Compound	Space group	Theory	Result
Sr2CaAlO4F	#69	DFT-r2SCAN	rms displacement of F along the a axis at 298 K 0.078 angstrom; F rms displacement from equilibrium along b, ⟨u_b²⟩^(1/2), at 298 K 0.101 angstrom; u_rms of F along c at 298 K 0.130 angstrom
CuRhF6	#148	DFT-r2SCAN	u_rms of Cu along c at 298 K 0.073 angstrom; rms displacement of Cu perpendicular to c at 298 K 0.079 angstrom; u_rms of Rh along c at 298 K 0.068 angstrom; rms displacement of Rh perpendicular to c at 298 K 0.074 angstrom; u_rms of F along c at 298 K 0.105 angstrom; rms displacement of F perpendicular to c at 298 K 0.099 angstrom
Sm4Ge3S12	#161	DFT-r2SCAN	u_rms of Sm along c at 298 K 0.121 angstrom; rms displacement of Sm perpendicular to c at 298 K 0.121 angstrom; u_rms of Ge along c at 298 K 0.097 angstrom; rms displacement of Ge perpendicular to c at 298 K 0.096 angstrom; u_rms of S along c at 298 K 0.109 angstrom; rms displacement of S perpendicular to c at 298 K 0.115 angstrom
Cs2MoSe4	#62	r2SCAN+rVV10	rms displacement of Se along the a axis at 298 K 0.163 angstrom; Se rms displacement from equilibrium along b, ⟨u_b²⟩^(1/2), at 298 K 0.166 angstrom; u_rms of Se along c at 298 K 0.178 angstrom
SrCa2WN4	Pbca	DFT-r2SCAN	rms displacement of Sr along the a axis at 298 K 0.110 angstrom; Sr rms displacement from equilibrium along b, ⟨u_b²⟩^(1/2), at 298 K 0.087 angstrom; u_rms of Sr along c at 298 K 0.088 angstrom; rms displacement of Ca along the a axis at 298 K 0.081 angstrom; Ca rms displacement from equilibrium along b, ⟨u_b²⟩^(1/2), at 298 K 0.087 angstrom; u_rms of Ca along c at 298 K 0.087 angstrom
K2(OH)Br	#11	DFT-r2SCAN	rms displacement of K along the a axis at 298 K 0.171 angstrom; K rms displacement from equilibrium along b, ⟨u_b²⟩^(1/2), at 298 K 0.148 angstrom; u_rms of K along c at 298 K 0.149 angstrom; rms displacement of O along the a axis at 298 K 0.160 angstrom; O rms displacement from equilibrium along b, ⟨u_b²⟩^(1/2), at 298 K 0.142 angstrom; u_rms of O along c at 298 K 0.162 angstrom
LaLuO3	#148	DFT-r2SCAN	u_rms of La along c at 298 K 0.084 angstrom; rms displacement of La perpendicular to c at 298 K 0.081 angstrom; u_rms of Lu along c at 298 K 0.076 angstrom; rms displacement of Lu perpendicular to c at 298 K 0.066 angstrom; u_rms of O along c at 298 K 0.097 angstrom; rms displacement of O perpendicular to c at 298 K 0.089 angstrom
Sr5Ir3O12	P-62m	DFT-r2SCAN	u_rms of Sr along c at 298 K 0.068 angstrom; rms displacement of Sr perpendicular to c at 298 K 0.080 angstrom; u_rms of Ir along c at 298 K 0.052 angstrom; rms displacement of Ir perpendicular to c at 298 K 0.060 angstrom; u_rms of O along c at 298 K 0.074 angstrom; rms displacement of O perpendicular to c at 298 K 0.079 angstrom
CoAuS2	#194	DFT-r2SCAN	u_rms of Co along c at 298 K 0.057 angstrom; rms displacement of Co perpendicular to c at 298 K 0.064 angstrom; u_rms of Au along c at 298 K 0.062 angstrom; rms displacement of Au perpendicular to c at 298 K 0.126 angstrom; u_rms of S along c at 298 K 0.059 angstrom; rms displacement of S perpendicular to c at 298 K 0.071 angstrom
CuCd2(PO4)2	#2	DFT-r2SCAN	rms displacement of Cu along the a axis at 298 K 0.076 angstrom; Cu rms displacement from equilibrium along b, ⟨u_b²⟩^(1/2), at 298 K 0.087 angstrom; u_rms of Cu along c at 298 K 0.101 angstrom; rms displacement of Cd along the a axis at 298 K 0.108 angstrom; Cd rms displacement from equilibrium along b, ⟨u_b²⟩^(1/2), at 298 K 0.091 angstrom; u_rms of Cd along c at 298 K 0.090 angstrom
AuIrS2	R-3m	DFT-r2SCAN	u_rms of Au along c at 298 K 0.068 angstrom; rms displacement of Au perpendicular to c at 298 K 0.132 angstrom; u_rms of Ir along c at 298 K 0.063 angstrom; rms displacement of Ir perpendicular to c at 298 K 0.059 angstrom; u_rms of S along c at 298 K 0.066 angstrom; rms displacement of S perpendicular to c at 298 K 0.072 angstrom
Sr2ZnBiAs	#11	r2SCAN+rVV10	rms displacement of Sr along the a axis at 298 K 0.141 angstrom; Sr rms displacement from equilibrium along b, ⟨u_b²⟩^(1/2), at 298 K 0.108 angstrom; u_rms of Sr along c at 298 K 0.115 angstrom; rms displacement of Zn along the a axis at 298 K 0.118 angstrom; Zn rms displacement from equilibrium along b, ⟨u_b²⟩^(1/2), at 298 K 0.124 angstrom; u_rms of Zn along c at 298 K 0.139 angstrom
K2NaBP2	#12	r2SCAN+rVV10	rms displacement of B along the a axis at 298 K 0.146 angstrom; B rms displacement from equilibrium along b, ⟨u_b²⟩^(1/2), at 298 K 0.122 angstrom; u_rms of B along c at 298 K 0.129 angstrom; rms displacement of P along the a axis at 298 K 0.155 angstrom; P rms displacement from equilibrium along b, ⟨u_b²⟩^(1/2), at 298 K 0.157 angstrom; u_rms of P along c at 298 K 0.141 angstrom
2H-MoSe2	-	r2SCAN+rVV10	u_rms of Mo along c at 298 K 0.084 angstrom; rms displacement of Mo perpendicular to c at 298 K 0.065 angstrom; u_rms of Se along c at 298 K 0.087 angstrom; rms displacement of Se perpendicular to c at 298 K 0.076 angstrom
K6IBr5	#12	r2SCAN+rVV10	rms displacement of K along the a axis at 298 K 0.168 angstrom; K rms displacement from equilibrium along b, ⟨u_b²⟩^(1/2), at 298 K 0.168 angstrom; u_rms of K along c at 298 K 0.168 angstrom; rms displacement of I along the a axis at 298 K 0.161 angstrom; I rms displacement from equilibrium along b, ⟨u_b²⟩^(1/2), at 298 K 0.163 angstrom; u_rms of I along c at 298 K 0.162 angstrom
Li2B2O4(OH)4	#14	r2SCAN+rVV10	rms displacement of Li along the a axis at 298 K 0.142 angstrom; Li rms displacement from equilibrium along b, ⟨u_b²⟩^(1/2), at 298 K 0.115 angstrom; u_rms of Li along c at 298 K 0.110 angstrom; rms displacement of H along the a axis at 298 K 0.140 angstrom; H rms displacement from equilibrium along b, ⟨u_b²⟩^(1/2), at 298 K 0.161 angstrom; u_rms of H along c at 298 K 0.173 angstrom
linarite (PbCu(SO4)(OH)2)	-	r2SCAN+rVV10	rms displacement of Pb along the a axis at 298 K 0.132 angstrom; Pb rms displacement from equilibrium along b, ⟨u_b²⟩^(1/2), at 298 K 0.140 angstrom; u_rms of Pb along c at 298 K 0.104 angstrom; rms displacement of Cu along the a axis at 298 K 0.097 angstrom; Cu rms displacement from equilibrium along b, ⟨u_b²⟩^(1/2), at 298 K 0.084 angstrom; u_rms of Cu along c at 298 K 0.111 angstrom
Cs2AgCl3	#62	r2SCAN+rVV10	rms displacement of Cl along the a axis at 298 K 0.165 angstrom; Cl rms displacement from equilibrium along b, ⟨u_b²⟩^(1/2), at 298 K 0.174 angstrom; u_rms of Cl along c at 298 K 0.169 angstrom
Zr2S	Pnnm	DFT-r2SCAN	rms displacement of Zr along the a axis at 298 K 0.065 angstrom; Zr rms displacement from equilibrium along b, ⟨u_b²⟩^(1/2), at 298 K 0.066 angstrom; u_rms of Zr along c at 298 K 0.065 angstrom; rms displacement of S along the a axis at 298 K 0.070 angstrom; S rms displacement from equilibrium along b, ⟨u_b²⟩^(1/2), at 298 K 0.074 angstrom; u_rms of S along c at 298 K 0.068 angstrom
AlGeSe3	#162	r2SCAN+rVV10	u_rms of Al along c at 298 K 0.137 angstrom; rms displacement of Al perpendicular to c at 298 K 0.095 angstrom; u_rms of Ge along c at 298 K 0.125 angstrom; rms displacement of Ge perpendicular to c at 298 K 0.086 angstrom; u_rms of Se along c at 298 K 0.123 angstrom; rms displacement of Se perpendicular to c at 298 K 0.091 angstrom
C4H6CdO2S4	C2/c	r2SCAN+rVV10	rms displacement of Cd along the a axis at 298 K 0.153 angstrom; Cd rms displacement from equilibrium along b, ⟨u_b²⟩^(1/2), at 298 K 0.151 angstrom; u_rms of Cd along c at 298 K 0.178 angstrom; rms displacement of H along the a axis at 298 K 0.228 angstrom; H rms displacement from equilibrium along b, ⟨u_b²⟩^(1/2), at 298 K 0.267 angstrom; u_rms of H along c at 298 K 0.212 angstrom
Sr4Fe4O11	#65	r2SCAN+U	rms displacement of O along the a axis at 298 K 0.093 angstrom; O rms displacement from equilibrium along b, ⟨u_b²⟩^(1/2), at 298 K 0.081 angstrom; u_rms of O along c at 298 K 0.085 angstrom
Cr2O(PO4)	#15	r2SCAN+U	rms displacement of Cr along the a axis at 298 K 0.062 angstrom; Cr rms displacement from equilibrium along b, ⟨u_b²⟩^(1/2), at 298 K 0.070 angstrom; u_rms of Cr along c at 298 K 0.074 angstrom; rms displacement of P along the a axis at 298 K 0.053 angstrom; P rms displacement from equilibrium along b, ⟨u_b²⟩^(1/2), at 298 K 0.059 angstrom; u_rms of P along c at 298 K 0.058 angstrom
SrAlGeF	#129	DFT-r2SCAN	u_rms of Sr along c at 298 K 0.105 angstrom; rms displacement of Sr perpendicular to c at 298 K 0.093 angstrom; u_rms of Al along c at 298 K 0.109 angstrom; rms displacement of Al perpendicular to c at 298 K 0.085 angstrom; u_rms of Ge along c at 298 K 0.095 angstrom; rms displacement of Ge perpendicular to c at 298 K 0.090 angstrom